Simulation summary

| Formula | Space group | System | Method | Remark | Defect formation energy at mid-gap [eV] |
|---|---|---|---|---|---|
| AgCuCdSiS4 | I-4 | Cd on Ag's site, in the growth that favours it most | r2SCAN with HSE06 band edges | - | 0.47 |
| perovskite BaZrS3 | Pnma | Ba on Zr's site, in the growth that favours it most | r2SCAN+rVV10 with HSE06 band edges | further charges may be stable | 2.74 |
| CdZnTe2 | R3m | Cd on Zn's site, in the growth that favours it most | r2SCAN+rVV10 with HSE06 band edges | - | -0.09 |
| lithium hexafluorotantalate (LiTaF6) | No. 148 | substitutional sulfur on the fluorine site (S_F), growth conditions giving the lowest defect formation energy | r2SCAN with HSE06 band edges | further charges may be stable | 2.27 |